When tetragonal Sr₄Fe₃IrO₁₂ (P4/m) is calculated with r2SCAN+U, the electron effective mass is 0.91 m_e.
We ran r2SCAN meta-GGA on ZrMnSi2 (Pbam) and found that its Zr 4d partial density of states at the Fermi level per eV per Zr atom is 0.44, its Mn 3d partial density of states at the Fermi level per eV per Mn atom is 0.58 and its Si 3p partial density of states at the Fermi level per eV per Si atom is 0.11.
We ran r2SCAN+rVV10 on monoclinic Sn₄As₃Se (C2/m) and found that its main component V_zz of the EFG tensor at Se is -2.67 ×10²¹ V/m² and its Se-site field-gradient asymmetry parameter is 0.48.
When monoclinic Ac₂P₃N₇ (C2/c) is calculated with r2SCAN meta-GGA, the mean atomic volume is 13.1 Å3/atom.
We ran r2SCAN meta-GGA on trigonal SrTe₂O₆ (P312) and found that its shortest Te–O bond length is 1.94 Å and its shortest Sr–O bond length is 2.57 Å.
When tetragonal RbKAl₂Sn₂ (P4mm) is calculated with r2SCAN meta-GGA, the intensity reflection coefficient at 450 nm is 45 %, the intensity reflection coefficient at 550 nm is 55 %, the intensity reflection coefficient at 633 nm is 48 % and the intensity reflection coefficient at 650 nm is 46 %.
We ran r2SCAN meta-GGA on the 155Gd Mössbauer spectrum of triclinic GdCuW₂O₈ (P1̄) and found that its δ(Gd) relative to the SmPd₃ source is 0.60 mm/s, its Gd quadrupole coupling constant is -3.33 mm/s, its main component V_zz of the EFG tensor at Gd is -7.55 ×10²¹ V/m² and its Gd-site field-gradient asymmetry parameter is 0.56.
We ran r2SCAN meta-GGA on trigonal HfTiP₂ (P3̄m1) (remark: metallic, and in good metals electrons carry most of the heat) and found that its Pugh's ductility index (B/G) is 1.56, its longitudinal elastic wave velocity (v_l) is 6.16 km/s, its shear sound velocity is 3.62 km/s, its Debye velocity is 4.01 km/s, its Θ_D is 467 K and its amorphous limit of the lattice thermal conductivity is 1.1 W/m-K.
We ran r2SCAN+rVV10 on monoclinic BaSn₅Te₆ (C2/m) and found that its C11 is 71.4 GPa, its C12 is 18.8 GPa, its C13 is 31.8 GPa, its C22 is 71.5 GPa, its C23 is 33.8 GPa and its C33 is 57.0 GPa.
We ran r2SCAN meta-GGA on tetragonal Ba₈Zr₃Sb₄O₂₄ (I4/mmm) and found that its calculated E_g is 4.01 eV.
When hexagonal Zr₅Si₄ (P6₃/mcm) is calculated with r2SCAN meta-GGA, the bulk modulus B_0 is 135 GPa.
We ran r2SCAN meta-GGA on hexagonal LaZnSn (P6̄m2) and found that its n(Sn 5s) per atom summed over filled states is 1.4, its centre of gravity of the occupied Sn 5s states with respect to the Fermi energy is -7.64 eV, its n(Sn 5p) per atom summed over filled states is 3.4 and its centre of gravity of the occupied Sn 5p states with respect to the Fermi energy is -2.22 eV.